First-principles data

MgPtIn (space group P-62m)
functional: DFT (r2SCAN)
cell volume per atom: 19.0 Å^3/atom

rhombohedral KCmTe2 (space group R-3m)
functional: r²SCAN+rVV10
cell volume per atom: 36.1 Å^3/atom

orthorhombic PdMg2Ca (space group Cmcm)
functional: DFT (r2SCAN)
cell volume per atom: 23.1 Å^3/atom

Y2ScNi2 (space group C2/m)
functional: DFT (r2SCAN)
cell volume per atom: 21.1 Å^3/atom

orthorhombic Pu2TlLiS4 (space group Cmcm)
functional: DFT (r2SCAN)
cell volume per atom: 25.0 Å^3/atom

LiZn4P3 (space group R-3m)
functional: DFT (r2SCAN)
cell volume per atom: 17.4 Å^3/atom

trigonal In2Ag2MgSr (space group P-3m1)
functional: DFT (r2SCAN)
cell volume per atom: 24.9 Å^3/atom

monoclinic GaCu2Te3 (space group Cc)
functional: r²SCAN+rVV10
cell volume per atom: 26.0 Å^3/atom

Ce2HfZrN4 (space group P2/m)
functional: DFT (r2SCAN)
cell volume per atom: 13.7 Å^3/atom

tetragonal Pt2MoTi5 (space group I4/mmm)
functional: DFT (r2SCAN)
cell volume per atom: 15.9 Å^3/atom

monoclinic TlRbCs2O3 (space group C2/m)
functional: r²SCAN+rVV10
cell volume per atom: 24.2 Å^3/atom

monoclinic Ag4SbTe4 (space group C2/m)
functional: r²SCAN+rVV10
cell volume per atom: 27.2 Å^3/atom